Calculated properties

Q: What does B3LYP-D4/C-PCM with 12 explicit outer waters give for aqueous [Pb(C2H3N3)(H2O)5]²⁺ (pentagonal pyramidal, singlet, ligand bound by 1 ring N, protonated at ring N; ligand, in any protonation state: 1,2,4-triazole)?
A: The mean length of the bonds between Pb and the ligand's endocyclic N is 2.459 Å, the Pb–water bond distance (avg.) is 2.688 Å, the no. of H-bonds donated to outer H₂O is 9 and the number of H-bonds accepted from outer-shell waters is 1.

Q: What does r2SCAN+rVV10 give for an V(100) substrate with a pseudomorphic Os coating (θ = 1 ML) (remark: the slab's magnetism may be an artefact)?
A: The work function Φ is 4.36 eV, the d_min between first-ML atoms and substrate V is 2.46 Å, the net atomic charge from Bader analysis, per first-layer atom is -0.94 e, the layer-resolved Hirshfeld spin moment per atom of the top layer, absolute value is 0.00 μB and the top-layer εd relative to EF is -1.34 eV.

Q: What does r2SCAN on r2SCAN+rVV10 geometries give for a Ta atom (bonded to 5 Cl, and to 2 Cu of the surface) of intact adsorbed TaCl5 on pristine Cu(111) (adsorbed at a surface density of 1.14 × 10¹⁴ per cm²)?
A: The Bader charge on Ta in the ground state is 2.18 e, the Bader charge on core-ionised Ta, counting the hole's positive charge is 1.62 e and the increase in the adsorbate's Bader electron population with the core hole (an overestimate of the charge transfer) is 1.29.

Q: What does r2SCAN-D4//ωB97X-D3(BJ) give for the gas-phase ion-pair formation e⁻ + SnEt2Cl → SnEtCl⁻ + C2H5⁺ + e⁻ (remark: not checked against measurements)?
A: The thermochemical onset at 0 K is 8.13 eV.

Q: What does r2SCAN+rVV10 give for the etch step (*Ge)3GeH + HF(g) → (*Ge)2GeHF + *GeH (HF breaking the Ge-Ge back bond) on H-terminated Ge(111) (one H per surface Ge atom) (cell area 1.25 nm²)?
A: The newly formed Ge–F bond distance in the product state is 1.78 Å and the newly formed Ge–H bond distance in the product state is 1.53 Å.

Q: What does scalar-relativistic r2SCAN give for the S–Mn pair (neutral atoms, isolated) (lowest-lying state found, taken as positive with the positive pole at Mn)?
A: The μ(R = 0.2 Å) is -4.48 D, the μ(R = 0.25 Å) is -3.11 D, the μ(R = 0.3 Å) is -3.23 D, the μ(R = 0.35 Å) is -3.11 D, the μ(R = 0.4 Å) is 0.07 D and the μ(R = 0.45 Å) is 0.07 D.

Q: What does ωB97M-V//ωB97X-D3(BJ) give for the gas-phase dissociative electron attachment e⁻ + Hf(NH2)3(NMe2) → Hf(NH2)2(NMe2) + NH2⁻ (remark: not checked against measurements)?
A: The thermochemical onset at 0 K is 3.95 eV.

Task: estimate the HSE06-D3(BJ)//r2SCAN+rVV10 result for the reaction N-H* + BCl3 → N-BCl2* + HCl on amorphous Si2N2O functionalized with NH2 at 1.7/nm², OH at 3.4/nm² and NH at 3.4/nm² (surface cell area 1.18 nm²) (remark: r2SCAN+rVV10 missed its lab check on barriers; its edge-sharing tetrahedra may be unusually reactive; one patch of a glass that a learned potential made; the slab has a lower form).
Answer: ETS − E(separated reactants) -0.92 eV

Q: What does PBE0-D3(BJ) on r2SCAN+rVV10 geometries give for the reaction Si-O + HF → Si-F + H-O of one molecule with one Si-O bond in amorphous carbon-doped silicon oxide (SiCOH) with a methyl/Si molar ratio of unity (represented by Si22C22O33H66) (at one 1.63 Å bond selected for a low product energy, attacked Si coordinated by 3 O and 1 C, leaving O by 2 Si, Si–O–Si angle 135°) (remark: not checked against measurements; the glass is a bond-switching model)?
A: The ΔE(free molecule + empty glass → pre-reaction complex) is -0.13 eV.

Task: estimate the rev-vdW-DF2 result for the Ir(cyclo[CCHCHCHCH])(CH2CHCHCH2) surface species on (211)-oriented iridium (remark: this method missed its lab check).
Answer: energy of formation from Ir(s), CH4(g) and H2(g) 5.85 eV

Task: estimate the ωB97M-V//ωB97X-D3(BJ) result for gaseous Ta(NEt2) (name: (diethylamido)tantalum).
Answer: electronic energy of the S = 2 state relative to the S = 1 state 0.55 eV

Task: estimate the ωB97X-D3(BJ) result for the reactant complex (RC) of the oxidative addition W(CO)5(g) + CH3CH2I(g) → W(C2H5)I(CO)5(g) (S = 0).
Answer: r(C–I) of the scissile bond 2.13 Å, Mayer bond index of the C-I bond that the reaction cleaves 0.99, W–C distance (bond formed in the reaction) 3.91 Å, Mayer bond order for the tungsten–carbon bond established in the course of the reaction 0.00, W–I distance (bond formed in the reaction) 2.79 Å and Mayer bond order for the tungsten–iodine bond established in the course of the reaction 0.49

Q: What does HSE06 on r2SCAN geometries give for an O atom (neighbours Ga at 1.84 Å (which has 3 O), Ga at 1.89 Å (5 O), Ga at 1.90 Å (4 O); 2.74 Å from the defect) at an O vacancy (charge +1; the missing O was bonded to 2 In and 2 Ga; nearest metals Ga at 1.8 Å, In at 2.1 Å, In at 2.2 Å, Ga at 2.5 Å and Ga at 3.8 Å) in amorphous In-Ga mixed oxide with a molar In-to-Ga ratio of 1:2 (remark: not checked against measurements; a learned potential made the glass; this form is never the stable one in HSE06)?
A: The ¹⁷O isotropic hfcc is -56.7 MHz, the principal value of A(¹⁷O) with the smallest magnitude is -45.8 MHz, the oxygen-17 principal hyperfine parameter A of intermediate magnitude is -46.2 MHz and the principal value of A(¹⁷O) with the largest magnitude is -78.1 MHz.

Task: estimate the rev-vdW-DF2 result for SiH3OCH3 on the Si-terminated (10-12) surface of TaSi2.
Answer: change in zero-point energy upon adsorption -0.02 eV, net QTAIM charge on the adsorbate -0.76 e, ΔΦ upon adsorption (1 adsorbate per 1.53 nm²) -0.49 eV and maximum harmonic vibrational wavenumber of the adsorbate 3047 cm^-1

Q: What does PBEsol at r2SCAN's lattice give for a H interstitial (H_i) in wurtzite GaN (space group P63mc) (q = +1, C3v)?
A: The length of the defect's H-N bond is 1.023 Å.

Q: What does PBEsol + Boltzmann transport with a constant mean free path give for L12 YPd3 (space group Pm-3m) (DFT-r2SCAN optimised crystal structure) (remark: the same calculation in r2SCAN missed its lab check)?
A: The ordinary RH at 295 K (low-field limit, negative if electron-like) is 3.12 ×10⁻¹⁰ m³/C.

Q: What does r2SCAN with HSE06 band edges give for vanadium at the Al position in wurtzite AlN (remark: such peaks were too low in GaN; this method missed its lab check on levels)?
A: The PL peak position for radiative electron capture by the +1 charge state is 2.24 eV.

Q: What does r2SCAN ΔSCF on r2SCAN+rVV10 geometries give for an O atom (in C2H6InO3; bonded to 2 O) of the adsorbed product of the step O-InMe2* + O3 → O-InMe(CH2-OOOH)* (earlier: InMe3 binds at O-H and loses Me as CH4) on α-cristobalite SiO2(101) with 4.9 Q³ silanols/nm² (adsorbed at a surface density of 0.61 × 10¹⁴ per cm²) (remark: not checked against measurements; the product may have lower forms)?
A: The initial-state part of the O 1s shift (relative to O bonded to 2 O in gaseous O3) is -4.51 eV.

Task: estimate the r2SCAN molecular dynamics result for the recoil ejection of Br from the surface of H/Si(111) (initially one H atop each surface Si) with 0.9 × 10¹⁴ cm⁻² of the H replaced by Br (outermost Br atom with 1 Br-Si bond to the surface, 4.775 eV recoil along the outward surface normal, 1.15 nm² cell, 0 K, single trajectory).
Answer: height gained by the bromine atom after 16.19 fs 0.53 Å, height gained by the bromine atom after 33.79 fs 1.03 Å, height gained by the bromine atom after 55.79 fs 1.54 Å, height gained by the bromine atom after 82.19 fs 2.02 Å and height gained by the bromine atom after 115.19 fs 2.50 Å

Q: What does PBEsol ΔSCF on r2SCAN geometries give for the Si–N complex (Si_Al–N_O) in sapphire (Al2O3) (charge 0, atom: O with 1 Si at 1.79 Å and 3 Al at 1.91 to 2.05 Å, 1.8 Å from the defect) (remark: such values missed their lab check)?
A: The O 1s core-level binding energy shift from the defect-free crystal is 0.35 eV.

Task: estimate the optB88-vdW//rev-vdW-DF2 result for the reaction Al(N(CH3)3)* → Al* + N(CH3)3* on Rh(111) precovered with 11.9 AlF per nm² (supercell area of 1.01 nm²) (remark: the same calculation in rev-vdW-DF2 missed its lab check on clean surfaces' barriers; the layer rearranges into a higher form than its reference, and a lower one may exist; the search may have missed a lower arrangement of the layer; only an estimate, as no saddle converged).
Answer: intrinsic activation energy of the surface step, from the adsorbed reactant 0.35 eV and reverse activation barrier from the separately adsorbed products 0.30 eV

Task: estimate the DD-RSH-CAM result for a Cr interstitial (Cr_i) in Ta3N5 (space group Cmcm) (remark: a lower state may be missing; this method missed its lab check on levels).
Answer: zero-phonon line for electron capture in charge state +3 1.55 eV, relaxation energy for electron capture in charge state +3 1.02 eV, average phonon energy for electron capture in charge state +3 55 meV, lower limit of the Huang-Rhys parameter for electron capture at q = +3 18.7 and classical electron capture barrier ΔEb (initial charge +3) 0.07 eV

Task: estimate the r2SCAN+rVV10 result for the reaction EtOH → OEt* + H* (by O-H scission, with the H going to the surface's N; EtOH = ethanol) on TiN (100), bare (surface cell area 1.16 nm²) (remark: not checked against measurements).
Answer: energy change of reaction from isolated reactants to adsorbed products -0.86 eV

Task: estimate the ωB97X-D3(BJ) result for gaseous GeMe3(OSiMe3)⁺ (doublet, cation of: trimethyl(trimethylsiloxy)germane).
Answer: germanium–carbon distance (centre to ligand) 1.933 Å, Ge–O distance 1.863 Å, min ∠C-Ge-C 114 °, largest angle subtended at Ge by two C atoms 115 °, smallest ∠(C–Ge–O) 103 ° and widest C–Ge–O angle 104 °